r²SCAN run on NaSi3BO8 (P-1) finished: highest vibration at Γ, without the longitudinal shift = 1176 cm⁻¹, frequency of the strongest Raman line above 50 cm⁻¹ = 579 cm⁻¹, scattering efficiency of the strongest Raman line above 50 cm⁻¹ = 11.5 10⁻⁹ per cm and steradian, scattering efficiency of all the Raman lines above 50 cm⁻¹, longitudinal ones aside = 68.8 10⁻⁹ per cm and steradian, share of the strongest Raman line in the area of all above 50 cm⁻¹, longitudinal ones aside = 17 %
r²SCAN run on MgH2 (Pa-3), temperature: 300, carriers: holes, doping: 19 finished: mobility of holes at 300 K by AMSET along the second-best axis = 74 cm²/(V s), share of polar phonons in the pure crystal's scattering of holes at 300 K = 99 %, rate at which polar phonons scatter holes in the pure crystal at 300 K = 32.3 per ps, mobility with 10¹⁹ holes per cm³ at 300 K by AMSET = 80 cm²/(V s), conductivity with 10¹⁹ holes per cm³ at 300 K by AMSET = 128 S/cm, peak figure of merit with holes at 300 K for an assumed lattice = 0.16
r²SCAN+U run on IrNiSr2O6 (C2/m) finished: largest atomic moment = 1.69 μB, magnetisation = 0.00 T, lead of parallel spins over the best other order = -12 meV per magnetic atom
phonons alone in r²SCAN, at 300 K run on SrCu2Ge2 (I4/mmm) finished: mean free path of electrons at 300 K in r2SCAN = 12.0 nm
rev-vdW-DF2 run on ThIBr (P63/mmc) finished: energy of formation = -1.28 eV/atom
r²SCAN run on MoO3 (Pmc21) finished: density = 4.38 g/cm³, cohesive energy = 5.59 eV/atom; vs experiment: MoO3 (Pnma): density = 4.7 g/cm³ (given as relative density); MoO3 (rhombic, Pnma): cohesive energy = 5.5367 eV per atom (0 K)
r²SCAN run on Pa2CaN4 (Cmcm) finished: electronic permittivity = 7.82, lowest optical vibration at Γ = 10 cm⁻¹, highest vibration at Γ, with the longitudinal shift = 704 cm⁻¹
HSE06 run on BaHSI (P63mc) finished: calculated least direct gap = 4.92 eV
r²SCAN run on Pt3Ba8 (R-3) finished: energy of formation = -0.54 eV/atom
GGA-PBEsol run on RaSrHf2O6 (Cmcm) finished: electronic permittivity = 4.67, lowest optical vibration at Γ = 52 cm⁻¹, highest vibration at Γ, with the longitudinal shift = 800 cm⁻¹, mean frequency of the polar vibrations = 85 cm⁻¹
HSE06 run on Bi2TeO6 (Cmce) finished: calculated band gap = 2.94 eV
r²SCAN run on PbSb2S4 (R-3m) finished: electronic permittivity = 13.66, lowest optical vibration = 30 cm⁻¹, highest vibration at Γ, with the longitudinal shift = 270 cm⁻¹